Simulation summary

Calculations on a (110)-oriented surface of Mg2ZrTi (space group P4mm) (6.3 Å film) with HSE06 hybrid DFT yield a work function Φ of 3.40 eV.
Calculations on the (100) surface of Pd3Cu7 (space group C2/m) (12.9 Å film) with HSE06 hybrid DFT yield a work function Φ of 4.35 eV.
Calculations on the (10-10) surface of MgNi (space group P63/mmc) (12.9 Å film) with r2SCAN meta-GGA yield a work function Φ of 3.94 eV.
Calculations on a (110)-oriented surface of NbW3Mo2 (space group Imma) (4.0 Å film) with rev-vdW-DF2 yield a work function Φ of 4.25 eV.
With r2SCAN meta-GGA, we obtain for a (001)-oriented surface of Au6CuIn2 (space group P42/mnm) (6.0 Å film) a work function Φ of 4.64 eV.
With DFT (PBEsol), we obtain for the (11-20) surface of Mg4Rh2SnGe (space group P-6m2) (8.8 Å film) a work function Φ of 4.16 eV.
With optB88-vdW, we obtain for a (110)-oriented surface of NbO (space group Pm-3m) (6.9 Å film) a work function Φ of 3.31 eV.
Calculations on a (10-10)-oriented surface of SrAu6Si (space group R-3m) (9.7 Å film) with r2SCAN meta-GGA yield a work function Φ of 4.23 eV.
Calculations on a (11-20)-cut slab of CaCu2Al (about 10 Å thick, with Si for the outermost Al) with vdW-DF-cx yield a work function Φ of 3.43 eV.
Calculations on a (100)-oriented surface of Ta3Ni4 (space group I4/mmm) (4.7 Å film) with HSE06 hybrid DFT yield a work function Φ of 4.19 eV.
Calculations on the (11-20) surface of MgScAu2Si2 (space group P-6m2) (8.4 Å film) with HSEsol+SOC yield a work function Φ of 4.40 eV.
With vdW-DF3-opt2, we obtain for a (001)-cut slab of CaNiIn2 (about 8 Å thick, with Sn for the outermost In) a work function Φ of 4.36 eV.
With r²SCAN+SOC, we obtain for the (110) surface of Au8Sb (space group I4/mmm) (12.6 Å film) a work function Φ of 5.02 eV.
Calculations on the (110) surface of LaYAgCu (space group P4mm) (5.0 Å film) with HISS yield a work function Φ of 2.98 eV.
With DFT-LDA, we obtain for a (100)-oriented surface of Fe2Pt3 (space group Fdd2) (4.6 Å film) a work function Φ of 5.67 eV.
With v2-sregTM, we obtain for the (0001) surface of K4PdAs2 (space group R-3m) (9.2 Å film) a work function Φ of 2.41 eV.